Task: estimate the HSE06@PBE result for a freestanding sheet of GaTe.
Answer: computed direct band gap 2.081 eV